First-principles data

The (110) surface of CuBe2AlSe4 [I-4, tetragonal] was studied in r2SCAN, where its surface energy σ equals 0.86 J m-2. The (100) surface of Cs2MgGeTe4 [I-42m, tetragonal] was studied in r2SCAN+rVV10, where its surface energy σ equals 0.29 J m-2. Within r2SCAN+U, Sr2PbO4-type manganese orthogermanate is found to have a G of 73 GPa and an E-modulus of 194 GPa. delafossite cuprous ferrite (temperature: 300) was studied in HSE06, where its 4ph share of the total scattering rate of heat-carrying phonons at 300 K (HSE06 phonon BTE) equals 9.5 % and its phonon mean free path at 50% cumulative lattice thermal conductivity at 300 K (BTE, HSE06) equals 119.7 nm.